{"formula": "single B atom inserted into amorphous Ta₂N", "case": "in one cell, at the most stable site, with nearby atoms Ta 2.30, Ta 2.33, Ta 2.40, Ta 2.42, Ta 2.43, Ta 2.44, Ta 2.56, Ta 2.62 Å away", "xc": "r2SCAN", "remark": "a most stable site has a host atom moved to another place, and a lower one may have been missed; a learned potential made the glass", "Bader charge Q_B of boron [e]": -1.62, "estimated partial volume per B atom [Å3]": 7.0, "maximum host-atom displacement (N atom) [Å]": 4.02}
{"formula": "(111)-oriented bixbyite In₂O₃ with a bare surface", "case": "B atom (in BCl2; bonded to 2 Cl, and to O of the surface) of reacted BCl3 (split into BCl2 (on O) and Cl (on In)), surface coverage 0.56 nm⁻²", "xc": "r2SCAN on r2SCAN+rVV10 geometries", "remark": "other products may be lower", "initial-state Bader charge of B (no core hole) [e]": 2.17, "net Bader charge of the core-ionized boron atom, core-hole charge included [e]": 1.16, "Bader electrons gained by the adsorbate upon core-hole creation (overestimates the charge transfer)": 0.57}